Computed values

We ran r2SCAN on orthorhombic Nb3Ru4Al (space group Cmmm, no. 65) and found that its crystallographic density D_x is 9.746 g/cm³, its mean distance to the closest neighbouring atom is 2.668 angstrom, its a-axis lattice constant is 6.131 angstrom, its lattice constant b is 12.62 angstrom, its unit-cell edge length c is 3.127 angstrom and its mean first-shell distance ⟨R⟩ for the Nb site is 2.849 angstrom.
We ran r2SCAN on Mg2Pd2Sn (space group Immm) and found that its crystallographic density D_x is 6.758 g/cm³, its mean distance to the closest neighbouring atom is 2.691 angstrom, its a-axis lattice constant is 4.390 angstrom, its lattice constant b is 5.605 angstrom, its unit-cell edge length c is 7.593 angstrom and its average Sn-site bond length (4 nearest neighbors) is 2.643 angstrom.
We ran r2SCAN on Tl2H2IBr3 (space group Fmm2) and found that its crystallographic density D_x is 5.413 g/cm³, its mean distance to the closest neighbouring atom is 2.160 angstrom, its a-axis lattice constant is 8.139 angstrom, its lattice constant b is 10.85 angstrom, its unit-cell edge length c is 10.80 angstrom and its ⟨d_NN⟩ for Br is 1.668 angstrom.
We ran r2SCAN on rhombohedral Ti3C2 (space group R-3c, no. 167) and found that its crystallographic density D_x is 4.658 g/cm³, its mean distance to the closest neighbouring atom is 2.120 angstrom, its a-axis lattice constant is 5.284 angstrom, its unit-cell edge length c is 14.83 angstrom and its average Ti-site bond length (4 nearest neighbors) is 2.141 angstrom.
When CaCu2Ag2 (space group I4/mmm) is calculated with r2SCAN, the crystallographic density D_x is 6.812 g/cm³, the mean distance to the closest neighbouring atom is 2.596 angstrom, the a-axis lattice constant is 4.094 angstrom, the unit-cell edge length c is 11.14 angstrom and the average Cu-site bond length (9 nearest neighbors) is 2.805 angstrom.
When rhombohedral MgCrBr6 (space group R-3, no. 148) is calculated with PBEsol, the crystallographic density D_x is 4.645 g/cm³, the mean distance to the closest neighbouring atom is 2.478 angstrom, the a-axis lattice constant is 6.364 angstrom, the unit-cell edge length c is 17.00 angstrom and the average Br-site bond length (2 nearest neighbors) is 2.560 angstrom.
We ran HSE06 on rhombohedral Mg6BeSe3Te4 (space group R3m, no. 160) and found that its crystallographic density D_x is 3.710 g/cm³, its mean distance to the closest neighbouring atom is 2.588 angstrom, its a-axis lattice constant is 4.321 angstrom, its unit-cell edge length c is 74.92 angstrom and its average Be-site bond length (4 nearest neighbors) is 2.508 angstrom.
When orthorhombic HfZr2Co3Ni3Ga3 (space group Imm2, no. 44) is calculated with PBEsol, the crystallographic density D_x is 9.481 g/cm³, the mean distance to the closest neighbouring atom is 2.588 angstrom, the a-axis lattice constant is 4.239 angstrom, the lattice constant b is 12.72 angstrom, the unit-cell edge length c is 5.995 angstrom and the mean nearest-neighbour (NN) distance of hafnium for a coordination number of 8 is 2.587 angstrom.
When orthorhombic CaCu2GeS4 (space group I222, no. 23) is calculated with r2SCAN, the crystallographic density D_x is 3.743 g/cm³, the mean distance to the closest neighbouring atom is 2.316 angstrom, the a-axis lattice constant is 5.883 angstrom, the lattice constant b is 5.885 angstrom, the unit-cell edge length c is 9.431 angstrom and the average Cu-site bond length (5 nearest neighbors) is 2.623 angstrom.
We ran PBEsol on monoclinic FeCo3Cu2 (space group P2/m, no. 10) and found that its crystallographic density D_x is 9.178 g/cm³, its mean distance to the closest neighbouring atom is 2.448 angstrom, its a-axis lattice constant is 4.358 angstrom, its lattice constant b is 2.455 angstrom, its unit-cell edge length c is 6.087 angstrom and its ∠(a, c) of the conventional cell is 91.37 deg.
We ran r2SCAN on monoclinic NbMoSi4 (space group C2/m, no. 12) and found that its crystallographic density D_x is 5.959 g/cm³, its mean distance to the closest neighbouring atom is 2.631 angstrom, its a-axis lattice constant is 8.628 angstrom, its lattice constant b is 3.229 angstrom, its unit-cell edge length c is 6.498 angstrom and its ∠(a, c) of the conventional cell is 112.0 deg.
We ran PBEsol on orthorhombic SnBi3 (space group Pmm2, no. 25) and found that its crystallographic density D_x is 9.757 g/cm³, its mean distance to the closest neighbouring atom is 3.147 angstrom, its a-axis lattice constant is 4.580 angstrom, its lattice constant b is 6.179 angstrom, its unit-cell edge length c is 4.484 angstrom and its mean first-shell distance ⟨R⟩ for the Bi site is 3.193 angstrom.
When monoclinic TaNbWCu3 (space group Pm, no. 6) is calculated with r2SCAN, the crystallographic density D_x is 12.46 g/cm³, the mean distance to the closest neighbouring atom is 2.634 angstrom, the a-axis lattice constant is 4.741 angstrom, the lattice constant b is 2.697 angstrom, the unit-cell edge length c is 6.764 angstrom and the ∠(a, c) of the conventional cell is 92.47 deg.
We ran r2SCAN+rVV10 on tetragonal NaHSe (space group I4mm, no. 107) and found that its crystallographic density D_x is 2.746 g/cm³, its mean distance to the closest neighbouring atom is 1.804 angstrom, its a-axis lattice constant is 4.190 angstrom, its unit-cell edge length c is 7.093 angstrom and its average Na-site bond length (10 nearest neighbors) is 3.018 angstrom.
When Ba2RuH6 (space group Fm-3m) is calculated with PBEsol, the crystallographic density D_x is 5.090 g/cm³, the mean distance to the closest neighbouring atom is 1.965 angstrom, the a-axis lattice constant is 7.927 angstrom and the average Ba-site bond length (12 nearest neighbors) is 2.815 angstrom.
When orthorhombic InGaNAs (space group Pmn21, no. 31) is calculated with r2SCAN, the crystallographic density D_x is 6.063 g/cm³, the mean distance to the closest neighbouring atom is 2.127 angstrom, the a-axis lattice constant is 3.759 angstrom, the lattice constant b is 6.447 angstrom, the unit-cell edge length c is 6.181 angstrom and the average As-site bond length (4 nearest neighbors) is 2.460 angstrom.
When cubic Li3Sb (space group Pm-3n, no. 223) is calculated with PBEsol, the crystallographic density D_x is 3.382 g/cm³, the mean distance to the closest neighbouring atom is 2.673 angstrom, the a-axis lattice constant is 5.192 angstrom and the average Sb-site bond length (12 nearest neighbors) is 2.903 angstrom. Experiment gives Li3Sb (phase not stated) a density of 3.2 g/cm³ (290 K).
When cubic ZnPd2Cu (space group Fm-3m, no. 225) is calculated with r2SCAN, the crystallographic density D_x is 10.51 g/cm³, the mean distance to the closest neighbouring atom is 2.598 angstrom, the a-axis lattice constant is 6.001 angstrom and the average Zn-site bond length (8 nearest neighbors) is 2.598 angstrom.
We ran r2SCAN on cubic IrNi (space group Pm-3m, no. 221) and found that its crystallographic density D_x is 16.91 g/cm³, its mean distance to the closest neighbouring atom is 2.520 angstrom, its a-axis lattice constant is 2.910 angstrom and its average Ni-site bond length (8 nearest neighbors) is 2.520 angstrom.
We ran HSE06 on Li2CaPbBr6 (space group R3) and found that its crystallographic density D_x is 4.203 g/cm³, its mean distance to the closest neighbouring atom is 2.744 angstrom, its a-axis lattice constant is 7.210 angstrom, its unit-cell edge length c is 19.50 angstrom and its average Li-site bond length (6 nearest neighbors) is 2.808 angstrom.
When monoclinic CaMg5N4 (space group C2, no. 5) is calculated with r2SCAN, the crystallographic density D_x is 2.801 g/cm³, the mean distance to the closest neighbouring atom is 2.110 angstrom, the a-axis lattice constant is 9.475 angstrom, the lattice constant b is 5.587 angstrom, the unit-cell edge length c is 6.019 angstrom and the ∠(a, c) of the conventional cell is 125.9 deg.
We ran PBEsol on orthorhombic AlS (space group Pnnm, no. 58) and found that its crystallographic density D_x is 2.170 g/cm³, its mean distance to the closest neighbouring atom is 2.297 angstrom, its a-axis lattice constant is 5.389 angstrom, its lattice constant b is 9.314 angstrom, its unit-cell edge length c is 3.600 angstrom and its average Al-site bond length (4 nearest neighbors) is 2.374 angstrom.
When cubic PdGa2F6 (space group Fm-3m, no. 225) is calculated with r2SCAN, the crystallographic density D_x is 4.333 g/cm³, the mean distance to the closest neighbouring atom is 2.135 angstrom, the a-axis lattice constant is 8.202 angstrom and the average Ga-site bond length (12 nearest neighbors) is 2.903 angstrom.
When orthorhombic LiZr3 (space group Cmcm, no. 63) is calculated with PBEsol, the crystallographic density D_x is 5.556 g/cm³, the mean distance to the closest neighbouring atom is 3.019 angstrom, the a-axis lattice constant is 6.461 angstrom, the lattice constant b is 10.44 angstrom, the unit-cell edge length c is 4.976 angstrom and the average Li-site bond length (12 nearest neighbors) is 3.112 angstrom.
We ran PBEsol on cubic NiS (space group F-43m, no. 216) and found that its crystallographic density D_x is 4.921 g/cm³, its mean distance to the closest neighbouring atom is 2.151 angstrom, its a-axis lattice constant is 4.966 angstrom and its shortest Ni–X distance (X any atom) is 2.151 angstrom. When NiS (millerite, R3m) is measured, the density is 5.5 g/cm³ (specific gravity).
We ran r2SCAN on cubic YRhTe (space group F-43m, no. 216) and found that its crystallographic density D_x is 7.720 g/cm³, its mean distance to the closest neighbouring atom is 2.815 angstrom, its a-axis lattice constant is 6.502 angstrom and its average Y-site bond length (4 nearest neighbors) is 2.815 angstrom.
When Ca2Pt3Rh (space group R-3m) is calculated with r2SCAN, the crystallographic density D_x is 11.60 g/cm³, the mean distance to the closest neighbouring atom is 2.836 angstrom, the a-axis lattice constant is 5.387 angstrom, the unit-cell edge length c is 13.13 angstrom and the average Rh-site bond length (6 nearest neighbors) is 2.685 angstrom.
We ran r2SCAN on cubic CaPdCu4 (space group F-43m, no. 216) and found that its crystallographic density D_x is 7.697 g/cm³, its mean distance to the closest neighbouring atom is 2.613 angstrom, its a-axis lattice constant is 7.019 angstrom and its average Cu-site bond length (6 nearest neighbors) is 2.481 angstrom.
We ran r2SCAN on tetragonal TiTaZn4 (space group P4/mmm, no. 123) and found that its crystallographic density D_x is 9.134 g/cm³, its mean distance to the closest neighbouring atom is 2.671 angstrom, its a-axis lattice constant is 2.840 angstrom, its unit-cell edge length c is 11.05 angstrom and its average Ta-site bond length (12 nearest neighbors) is 2.822 angstrom.
When tetragonal Hf2WIn (space group P4/mmm, no. 123) is calculated with PBEsol, the crystallographic density D_x is 13.96 g/cm³, the mean distance to the closest neighbouring atom is 2.895 angstrom, the a-axis lattice constant is 3.421 angstrom, the unit-cell edge length c is 6.663 angstrom and the average Hf-site bond length (9 nearest neighbors) is 2.948 angstrom.
We ran PBEsol on trigonal Sr3S2Te (space group P-3m1, no. 164) and found that its crystallographic density D_x is 4.266 g/cm³, its mean distance to the closest neighbouring atom is 3.057 angstrom, its a-axis lattice constant is 4.357 angstrom, its unit-cell edge length c is 10.76 angstrom and its average Sr-site bond length (6 nearest neighbors) is 3.092 angstrom.
We ran r2SCAN+rVV10 on monoclinic PbMgS2 (space group C2/m, no. 12) and found that its crystallographic density D_x is 5.636 g/cm³, its mean distance to the closest neighbouring atom is 2.727 angstrom, its a-axis lattice constant is 6.766 angstrom, its lattice constant b is 3.907 angstrom, its unit-cell edge length c is 6.965 angstrom and its ∠(a, c) of the conventional cell is 108.9 deg.